When an added Cl atom (bonded to 1 O at 1.62 Å and 1 Ga at 2.40 Å with an angle of 94°; 1.2 Å into the amorphous Al2SiO5 from the interface at the Ga face (0001) of GaN) at a Ga dangling bond (backed by three N) with added Cl (charge +2; at the interface at the Ga face (0001) of GaN) in a stack of Al2SiO5 on GaN(0001) is calculated with HSE06 (remark: one small model of the interface; includes a wider rearrangement of the stack; atoms move off their sites), the intrinsic-atomic-orbital (IAO) charge of Cl (ground state) is 0.52 e.
We ran HSE06 on an added Cl atom (bonded to 1 Si at 2.03 Å; 5.5 Å into the amorphous SiO2 from the interface) at an O dangling bond (backed by one Si) with Cl in place of the O (charge 0; 5.5 Å into the amorphous SiO2 from the interface) in a stack of SiO2 on Si(001) (model 3) (remark: one small model of the interface) and found that its intrinsic-atomic-orbital (IAO) charge of Cl (ground state) is -0.31 e.